Simulation summary

When Ir(001) on B-ended W2B(001) (CuAl2 structure) is calculated with r2SCAN+rVV10, the vertical distance across the interface is 1.42 angstrom.